[GGA-PBEsol] cobalt in Fm-3m, #225: lattice parameter a = 3.468 Å [experiment: a = 3.554 Å (fcc, X-ray diffraction)]
[GGA-PBEsol] Hf0.25Zr0.75O2 (polar orthorhombic Pca2₁) doped with Sr on 6.25% of the cation sublattice and charge-balanced by vacancies on 3.12% of O sites, stress-free, one quasi-random Zr23Hf7Sr2O62 cell (remark: not checked against measurements): lattice parameter a = 5.273 Å, b = 5.048 Å, lattice constant c = 5.115 Å
[LDA] (Ga, La) co-doped layered hexagonal AlN with 16.7% Ga and 16.7% La on the cation sites, layers held flat, stress-free, one quasi-random Al32Ga8La8N48 cell (remark: not checked against measurements): lattice parameter a = 3.443 Å, lattice constant c = 4.439 Å
[LDA] zinc blende AlN with Fe on 8.33% of the cation sites, stress-free, one quasi-random Al44Fe4N48 cell (remark: not checked against measurements): lattice parameter a = 4.348 Å
[LDA] perovskite SrZrO3 with 1 substitutional Mg_Zr and 1 V_O in 8 formula units, lowest arrangement found, stress-free, space group P1, pseudocubic axes a ≤ b ≤ c (remark: not checked against measurements): lattice parameter a = 4.041 Å, lattice constant b = 4.042 Å, lattice parameter c = 4.048 Å, V_cell/Z = 66.12 Å³, average M–X–M angle between connected octahedra = 154.9 deg, largest deviation of α, β or γ from 90° = 0.4 deg
[GGA-PBEsol] (Mg, Zr) co-doped layered hexagonal AlN with 16.7% Mg and 16.7% Zr on the cation sites, layers held flat, clamped to the wurtzite phase's (0001) plane at -3% biaxial strain, one quasi-random Al32Mg8Zr8N48 cell (remark: not checked against measurements): lattice parameter a = 3.153 Å, lattice constant c = 4.697 Å
[r²SCAN] rock salt GaN with Mg on 6.25% of the cation sites and Mo on 2.08% of the cation sites, stress-free, one quasi-random Ga44Mg3MoN48 cell (remark: not checked against measurements): lattice parameter a = 4.233 Å
[LDA] (In, Gd) co-doped layered hexagonal AlN with 16.7% In and 16.7% Gd on the cation sites, layers held flat, stress-free, one quasi-random Al32In8Gd8N48 cell (remark: not checked against measurements): lattice parameter a = 3.461 Å, lattice constant c = 4.484 Å